CoGa4Ir3 (I4/mmm, no. 139) by r²SCAN + spin-orbit coupling → m_orb(Co) for M ∥ c 0.046 μB, m_orb(Co) for M ∥ [110] 0.020 μB
Rh4SnVZn2 (P4/mmm, no. 123) by r²SCAN + spin-orbit coupling → m_orb(V) for M ∥ c -0.004 μB, m_orb(V) for M ∥ a -0.002 μB
Fe9Y2Zr (R-3m, no. 166) by r²SCAN + spin-orbit coupling → m_orb(Zr) for M ∥ c -0.027 μB, m_orb(Y) for M ∥ a -0.007 μB, m_orb(Zr) for M ∥ a -0.025 μB
Fe2GaMn (I4/mmm, no. 139) by r²SCAN + spin-orbit coupling → m_orb(Fe) for M ∥ c 0.053 μB, m_orb(Mn) for M ∥ c 0.011 μB, m_orb(Fe) for M ∥ a 0.053 μB, m_orb(Mn) for M ∥ a 0.013 μB
RhSbV (F-43m, no. 216) by r²SCAN + spin-orbit coupling → m_orb(Sb) for M ∥ c 0.004 μB, m_orb(Sb) for M ∥ a 0.002 μB
Mn3FeAs4 (P2/m) by r²SCAN + spin-orbit coupling → Fe orbital moment for magnetization along [0.20 0 1] 0.073 μB
FePtRuTa (Pmmm, no. 47) by r²SCAN + spin-orbit coupling → orbital magnetic moment of iron with spins along the b axis 0.053 μB, orbital magnetic moment of ruthenium with spins along the b axis 0.011 μB, orbital magnetic moment of platinum with spins along the b axis 0.010 μB
CoPt6Zn (P4/mmm, no. 123) by r²SCAN + spin-orbit coupling → m_orb(Co) for M ∥ c 0.033 μB, m_orb(Co) for M ∥ a 0.047 μB
Pd6Pt5Rh (Immm, no. 71) by r²SCAN + spin-orbit coupling → orbital magnetic moment of rhodium with spins along the b axis 0.059 μB, m_orb(Rh) for M ∥ a 0.127 μB
CrTiV4 (P2_1/m, no. 11) by r²SCAN + spin-orbit coupling → Ti orbital moment for magnetization along [1 0 −0.88] -0.006 μB, Cr orbital moment for magnetization along [1 0 −0.88] -0.011 μB, Ti orbital moment for magnetization along [1 0 0.58] -0.006 μB, Cr orbital moment for magnetization along [1 0 0.58] -0.013 μB
As2BaCrPd (I-4m2, no. 119) by r²SCAN + spin-orbit coupling → m_orb(Cr) for M ∥ c -0.033 μB, m_orb(As) for M ∥ c 0.000 μB, m_orb(Cr) for M ∥ a -0.009 μB, m_orb(As) for M ∥ a 0.004 μB
Fe2GaTi3 (P4/mmm, no. 123) by r²SCAN + spin-orbit coupling → m_orb(Fe) for M ∥ c 0.029 μB, m_orb(Fe) for M ∥ a 0.031 μB
CrFe2Zn (Cmmm, no. 65) by r²SCAN + spin-orbit coupling → m_orb(Fe) for M ∥ c 0.050 μB, m_orb(Zn) for M ∥ c -0.001 μB, orbital magnetic moment of iron with spins along the b axis 0.057 μB, orbital magnetic moment of zinc with spins along the b axis -0.002 μB
BiLi4MnO6 (C2, no. 5) by r²SCAN + spin-orbit coupling → Mn orbital moment for magnetization along [0.91 0.66 1] -0.016 μB, Mn orbital moment for magnetization along [0.85 −0.58 1] -0.016 μB
CrRh2 (P6_3/mmc, no. 194) by r²SCAN + spin-orbit coupling → m_orb(Cr) for M ∥ [120] 0.028 μB, m_orb(Rh) for M ∥ [120] 0.016 μB, m_orb(Cr) for M ∥ c 0.000 μB
Fe6NiRh (Cmmm, no. 65) by r²SCAN + spin-orbit coupling → m_orb(Rh) for M ∥ a 0.058 μB, m_orb(Rh) for M ∥ c 0.058 μB